Computed values

| Compound | Case | Theory | Remark | Core-level Ru 3d5/2 binding energy (from the Fermi level, calibrated to one measured line) [eV] | Core-level Ru 3d5/2 binding-energy shift (relative to the substrate's own line) [eV] | Initial-state part of the Ru 3d5/2 shift (relative to the substrate's own line) [eV] | Final-state (screening) part of the Ru 3d5/2 shift (relative to the substrate's own line) [eV] |
|---|---|---|---|---|---|---|---|
| Ru(0001) surface with a 1/4 ML p(2×2) oxygen adlayer in hcp hollow sites | surface Ru atom (bonded to O and 9 Ru, and to Cl of the adsorbate; 1.1 Å below the adsorbate-free surface's top heavy atom; one of 4 alike) beside reacted SiMeCl3 (split into CH3ClSi (on O and Ru) and 2 × Cl (on Ru)), coverage 0.99 per nm² | r2SCAN ΔSCF on r2SCAN+rVV10 geometries | its lab check passed, but had no case like this; other products may be lower | 280.10 | 0.11 | 0.19 | -0.08 |